Task: estimate the r²SCAN+rVV10 result for SnSr3N (Pm-3m, #221) (remark: the magnetic order is undecided).
Answer: site magnetic moment (max.) 0.21 Bohr magnetons, Js 0.03 T, spin polarization ratio at the Fermi energy (absolute value) 36 % and ferromagnetic stabilization energy relative to the lowest competing magnetic order 3.7 meV per magnetic atom

Task: estimate the r²SCAN+rVV10 result for MoInAuS4 (Pca2_1, #29).
Answer: site magnetic moment (max.) 1.27 Bohr magnetons, Js 0.00 T, spin polarization ratio at the Fermi energy (absolute value) 0.00 % and ferromagnetic stabilization energy relative to the lowest competing magnetic order -45 meV per magnetic atom

Q: What does r²SCAN give for CrZr2Si2 (P4/mbm, #127)?
A: The site magnetic moment (max.) is 2.83 Bohr magnetons, the Js is 0.00 T, the spin polarization ratio at the Fermi energy (absolute value) is 0.00 % and the ferromagnetic stabilization energy relative to the lowest competing magnetic order is -13 meV per magnetic atom.

Task: estimate the r²SCAN+rVV10 result for SnGd2O5 (P2_12_12_1, #19) (remark: the magnetic order is undecided).
Answer: site magnetic moment (max.) 6.85 Bohr magnetons, Js 0.00 T and ferromagnetic stabilization energy relative to the lowest competing magnetic order -2 meV per magnetic atom